Q: What does transition-state theory on r2SCAN+rVV10 (no better than guessing on published processes) give for the initial uptake of bis(ethylbenzene)molybdenum after the inhibitor aniline (100 Pa; a full layer wherever it stays) on uncovered Mo(110) vs. NH2/NH-terminated amorphous Si3N4 (4.3 and 4.3 per nm² respectively) (at 10 Pa precursor) (remark: this method missed its lab check on sticking probabilities; first steps on ideal surfaces, not a film's selectivity; one patch of a glass that a learned potential made; the slab has a lower form; this approach missed its lab check on selectivity; uptake on Mo(110) is rough; uptake on Si3N4 is rough)?
A: The log10 of the uptake rate on Mo(110) over that on Si3N4 (150 °C) is -7.2, the log10 of the uptake rate on Mo(110) over that on Si3N4 (250 °C) is -5.7 and the log10 of the uptake rate on Mo(110) over that on Si3N4 (350 °C) is -4.6.